CrIr3Ru2 [Amm2], -1.5% uniaxial strain along [010], other dimensions held
functional: r2SCAN
mean distance to the nearest neighbour: 2.626 Å
shortest distance from Ru to its first shell of neighbours: 2.608 Å
longest distance from Ru to its first shell of neighbours: 2.730 Å

HfTiSi2O8 [P3], on the lattice of HfGeSi2O8
functional: r2SCAN
mean distance to the nearest neighbour: 1.653 Å
mean distance from the Ti site to its 4 nearest neighbours: 1.798 Å